Computed values

* a-HfO₂ with an OH site density of 6.7 sites/nm², HfI4 adsorbed on a full inhibitor layer of (dimethylamino)trimethylsilane (bound by SiMe3(NMe2) + H* → SiC3H9* + C2H7N; 2.5 per nm²), less one molecule per cell,, 1.19 nm² supercell: transition-state theory on rev-vdW-DF2//r2SCAN+rVV10 (remark: not checked against measurements; it binds more strongly between the inhibitors; one patch of a glass that a learned potential made; with estimated vibrations) Arrhenius E_des for intact molecular desorption at 250 °C 0.99 eV, log10 of the first-order rate constant for molecular desorption in s⁻¹ at 150 °C 6.6, log10 of the first-order rate constant for molecular desorption in s⁻¹ at 250 °C 8.9, log10 of the first-order rate constant for molecular desorption in s⁻¹ at 350 °C 10.5
* (0001) face of beta-Si₃N₄ carrying 6.0 silicon-hydrogen bonds and 6.0 NH groups per square nanometre, tricarbonyl(trimethylenemethane)ruthenium adsorbed, 1.50 nm² supercell: transition-state theory on HSE06-D3(BJ)//r2SCAN+rVV10 (remark: not checked against measurements) Arrhenius E_des for intact molecular desorption at 250 °C 0.52 eV, log10 of the first-order rate constant for molecular desorption in s⁻¹ at 150 °C 10.8, log10 of the first-order rate constant for molecular desorption in s⁻¹ at 250 °C 12.0, log10 of the first-order rate constant for molecular desorption in s⁻¹ at 350 °C 12.8
* N-MoOCl₃* on AlN(0001) (surface Al terminated by 75% NH₂ and 25% NH₃), formed by reaction of MoOCl₄ with N-H* and elimination of HCl, H2 adsorbed, 1.00 nm² supercell: transition-state theory on r2SCAN+rVV10 (remark: not checked against measurements; the polar slab has an unscreened field; the precursor's own reaction is doubtful) Arrhenius E_des for intact molecular desorption at 250 °C 0.01 eV
* bare Ru(0001) surface, tris(acetylacetonato)ruthenium adsorbed on a full inhibitor layer of (dimethylamino)trimethylsilane (bound by SiMe3(NMe2) → SiC5H14N* + ½ H2; 1.9 per nm²), less one molecule per cell,, 1.57 nm² supercell: transition-state theory on optB88-vdW//r2SCAN+rVV10 (remark: not checked against measurements; with estimated vibrations) Arrhenius E_des for intact molecular desorption at 250 °C 1.30 eV, log10 of the first-order rate constant for molecular desorption in s⁻¹ at 150 °C 8.6, log10 of the first-order rate constant for molecular desorption in s⁻¹ at 250 °C 11.6
* clean TiN(100), Mo(CO)6 adsorbed on a full inhibitor layer of octylphosphonic acid (bound by OctPO3H2 → PC8H18O3* + ½ H2; 5.0 per nm²), 1.78 nm² supercell: transition-state theory on optB88-vdW//r2SCAN+rVV10 (remark: not checked against measurements; with estimated vibrations) Arrhenius E_des for intact molecular desorption at 250 °C 0.46 eV, log10 of the first-order rate constant for molecular desorption in s⁻¹ at 150 °C 10.9, log10 of the first-order rate constant for molecular desorption in s⁻¹ at 250 °C 12.0, log10 of the first-order rate constant for molecular desorption in s⁻¹ at 350 °C 12.7
* Cl-covered α-cristobalite SiO₂(101) (Cl coverage 4.9 nm⁻²), RuO4 adsorbed, 1.63 nm² supercell: transition-state theory on HSE06-D3(BJ)//r2SCAN+rVV10 (remark: not checked against measurements) Arrhenius E_des for intact molecular desorption at 250 °C 0.32 eV, log10 of the first-order rate constant for molecular desorption in s⁻¹ at 150 °C 11.3, log10 of the first-order rate constant for molecular desorption in s⁻¹ at 250 °C 12.1, log10 of the first-order rate constant for molecular desorption in s⁻¹ at 350 °C 12.5, log10 of the first-order rate constant for molecular desorption in s⁻¹ at 450 °C 12.8
* amorphous WO3 with 4.1 OH per nm² (a model of tungsten's native oxide), carrying the product of O-H* + Ru(EtCp)(dmpd) → O-Ru(EtCp)* + Hdmpd, H2 adsorbed, 1.46 nm² cell: transition-state theory on HSE06-D3(BJ)//r2SCAN+rVV10 (remark: not checked against measurements; one patch of a glass that a learned potential made; the precursor's own reaction is doubtful) Arrhenius E_des for intact molecular desorption at 250 °C 0.38 eV, log10 of the first-order rate constant for molecular desorption in s⁻¹ at 150 °C 10.9, log10 of the first-order rate constant for molecular desorption in s⁻¹ at 250 °C 11.7, log10 of the first-order rate constant for molecular desorption in s⁻¹ at 350 °C 12.3, log10 of the first-order rate constant for molecular desorption in s⁻¹ at 450 °C 12.7
* bare Cu(110) surface, tetrakis(dimethylamido)hafnium adsorbed on a full inhibitor layer of aniline (bound by aniline → C6H6N* + ½ H2; 3.7 per nm²), less one molecule per cell,, 1.08 nm² supercell: transition-state theory on optB88-vdW//r2SCAN+rVV10 (remark: not checked against measurements; with estimated vibrations) Arrhenius E_des for intact molecular desorption at 250 °C 1.46 eV, log10 of the first-order rate constant for molecular desorption in s⁻¹ at 150 °C 4.9, log10 of the first-order rate constant for molecular desorption in s⁻¹ at 250 °C 8.2, log10 of the first-order rate constant for molecular desorption in s⁻¹ at 350 °C 10.5
* bare Mo(110) surface, (cyclopentadienyl)indium adsorbed on a full inhibitor layer of aniline (bound by aniline → C6H6N* + ½ H2; 2.6 per nm²), 1.54 nm² supercell: transition-state theory on optB88-vdW//r2SCAN+rVV10 (remark: not checked against measurements; with estimated vibrations) Arrhenius E_des for intact molecular desorption at 250 °C 0.52 eV, log10 of the first-order rate constant for molecular desorption in s⁻¹ at 150 °C 9.9, log10 of the first-order rate constant for molecular desorption in s⁻¹ at 250 °C 11.1, log10 of the first-order rate constant for molecular desorption in s⁻¹ at 350 °C 11.9
* hydroxylated rutile SnO₂(110) with terminal and bridging OH at 4.7 and 4.7 per nm² respectively, bis(ethylcyclopentadienyl)ruthenium adsorbed on a full inhibitor layer of (dimethylamino)trimethylsilane (bound by SiMe3(NMe2) + H* → SiC3H9* + C2H7N; 2.3 per nm²), less one molecule per cell,, 1.29 nm² supercell: transition-state theory on HSE06-D3(BJ)//r2SCAN+rVV10 (remark: not checked against measurements; sensitive to the slab's thickness; with estimated vibrations) Arrhenius E_des for intact molecular desorption at 250 °C 0.90 eV, log10 of the first-order rate constant for molecular desorption in s⁻¹ at 150 °C 7.5, log10 of the first-order rate constant for molecular desorption in s⁻¹ at 250 °C 9.6, log10 of the first-order rate constant for molecular desorption in s⁻¹ at 350 °C 10.9
* silicon (100) surface, 2×1 dimer reconstruction, with one chlorine atom on each dimer atom, bis(ethylbenzene)molybdenum adsorbed, 1.18 nm² supercell: transition-state theory on optB88-vdW//r2SCAN+rVV10 (remark: not checked against measurements; a structure isn't fully relaxed; an electron probably moves on adsorption) Arrhenius E_des for intact molecular desorption at 250 °C 1.21 eV, log10 of the first-order rate constant for molecular desorption in s⁻¹ at 150 °C 3.7, log10 of the first-order rate constant for molecular desorption in s⁻¹ at 250 °C 6.4, log10 of the first-order rate constant for molecular desorption in s⁻¹ at 350 °C 8.3, log10 of the first-order rate constant for molecular desorption in s⁻¹ at 450 °C 9.6
* Si0.5Ge0.5(100), with OH on each dimer's Si and H on its Ge, on alternate sides of the row, MoCl5 adsorbed on a full inhibitor layer of (dimethylamino)trimethylsilane (bound by SiMe3(NMe2) + H* → SiC3H9* + C2H7N; 3.3 per nm²), less one molecule per cell,, 1.22 nm² cell: transition-state theory on optB88-vdW//r2SCAN+rVV10 (remark: not checked against measurements; an electron may have moved between the precursor and the surface; one random arrangement of the alloy; with estimated vibrations) Arrhenius E_des for intact molecular desorption at 400 °C 1.16 eV, log10 of the first-order rate constant for molecular desorption in s⁻¹ at 250 °C 5.2, log10 of the first-order rate constant for molecular desorption in s⁻¹ at 400 °C 7.7, log10 of the first-order rate constant for molecular desorption in s⁻¹ at 550 °C 9.3
* a-TiO₂ with an OH site density of 4.1 sites/nm², bis(acetylacetonato)dicarbonylruthenium adsorbed, 1.46 nm² supercell: transition-state theory on rev-vdW-DF2//r2SCAN+rVV10 (remark: not checked against measurements; a lower, reacted state exists; one patch of a glass that a learned potential made) Arrhenius E_des for intact molecular desorption at 250 °C 0.94 eV, log10 of the first-order rate constant for molecular desorption in s⁻¹ at 150 °C 9.1, log10 of the first-order rate constant for molecular desorption in s⁻¹ at 250 °C 11.3, log10 of the first-order rate constant for molecular desorption in s⁻¹ at 350 °C 12.7
* amorphous Al2O3 with 7.2 OH per nm², MoCl5 adsorbed on a full inhibitor layer of phenylphosphonic acid (bound by PhPO3H2 + OH* → PC6H6O3* + H2O; 3.6 per nm²), less one molecule per cell,, 1.11 nm² cell: transition-state theory on r2SCAN+rVV10 (remark: not checked against measurements; one patch of a glass that a learned potential made; the reference layer relaxed to a lower form; the slab has a lower form; with estimated vibrations) Arrhenius E_des for intact molecular desorption at 400 °C 1.13 eV, log10(A_des / s⁻¹) for molecular desorption at 400 °C 19.3, log10 of the first-order rate constant for molecular desorption in s⁻¹ at 250 °C 8.4, log10 of the first-order rate constant for molecular desorption in s⁻¹ at 400 °C 10.8, log10 of the first-order rate constant for molecular desorption in s⁻¹ at 550 °C 12.3
* OH-terminated a-MoO₃ (4.1 OH/nm²) as a model for molybdenum native oxide, MoCl5 adsorbed on a full inhibitor layer of butylphosphonic acid (bound by BuPO3H2 + OH* → PC4H10O3* + H2O; 3.4 per nm²), 1.46 nm² supercell: transition-state theory on rev-vdW-DF2//r2SCAN+rVV10 (remark: not checked against measurements; one patch of a glass that a learned potential made; with estimated vibrations) Arrhenius E_des for intact molecular desorption at 400 °C 0.84 eV, log10 of the first-order rate constant for molecular desorption in s⁻¹ at 250 °C 9.2, log10 of the first-order rate constant for molecular desorption in s⁻¹ at 400 °C 11.1, log10 of the first-order rate constant for molecular desorption in s⁻¹ at 550 °C 12.2
* bare W(110) surface, HfCl4 adsorbed on a full inhibitor layer of aniline (bound by aniline → C6H6N* + ½ H2; 2.7 per nm²), less one molecule per cell,, 1.48 nm² supercell: transition-state theory on r2SCAN+rVV10 (remark: not checked against measurements; with estimated vibrations) Arrhenius E_des for intact molecular desorption at 250 °C 2.62 eV, log10(A_des / s⁻¹) for molecular desorption at 250 °C 18.3, log10 of the first-order rate constant for molecular desorption in s⁻¹ at 150 °C -12.9, log10 of the first-order rate constant for molecular desorption in s⁻¹ at 250 °C -6.9, log10 of the first-order rate constant for molecular desorption in s⁻¹ at 350 °C -2.9
* GaN(0001) slab in which three of every four top gallium atoms carry OH and the fourth carries H₂O, tetrakis(dimethylamido)hafnium adsorbed, 1.05 nm² supercell: transition-state theory on r2SCAN+rVV10 (remark: not checked against measurements; a lower, reacted state exists; the polar slab has an unscreened field; the slab has a lower form) Arrhenius E_des for intact molecular desorption at 250 °C 1.02 eV, log10(A_des / s⁻¹) for molecular desorption at 250 °C 22.8, log10 of the first-order rate constant for molecular desorption in s⁻¹ at 150 °C 10.6, log10 of the first-order rate constant for molecular desorption in s⁻¹ at 250 °C 13.0
* model Ru native oxide: disordered RuO₂ overlayer on Ru(0001), 3.8 OH per nm², tetrakis(dimethylamido)hafnium adsorbed on a full inhibitor layer of acetylacetone (enol) (bound by Hacac + OH* → C5H7O2* + H2O; 2.5 per nm²), less one molecule per cell,, 1.57 nm² supercell: transition-state theory on r2SCAN+rVV10 (remark: not checked against measurements; one patch of a glass that a learned potential made; with estimated vibrations) Arrhenius E_des for intact molecular desorption at 250 °C 1.40 eV, log10(A_des / s⁻¹) for molecular desorption at 250 °C 19.1, log10 of the first-order rate constant for molecular desorption in s⁻¹ at 150 °C 2.4, log10 of the first-order rate constant for molecular desorption in s⁻¹ at 250 °C 5.6, log10 of the first-order rate constant for molecular desorption in s⁻¹ at 350 °C 7.8
* bare Rh(111) surface, tricarbonyl(trimethylenemethane)ruthenium adsorbed on a full inhibitor layer of (dimethylamino)trimethylsilane (bound by SiMe3(NMe2) → SiC5H14N* + ½ H2; 2.0 per nm²), less one molecule per cell,, 0.99 nm² supercell: transition-state theory on rev-vdW-DF2//r2SCAN+rVV10 (remark: not checked against measurements; crowded by its periodic images; its electronic state is in doubt; r2SCAN+rVV10's magnetism here may be an artefact; the inhibitors move aside, over an unknown barrier; with estimated vibrations) Arrhenius E_des for intact molecular desorption at 250 °C 2.94 eV, log10 of the first-order rate constant for molecular desorption in s⁻¹ at 150 °C -15.7, log10 of the first-order rate constant for molecular desorption in s⁻¹ at 250 °C -9.0, log10 of the first-order rate constant for molecular desorption in s⁻¹ at 350 °C -4.5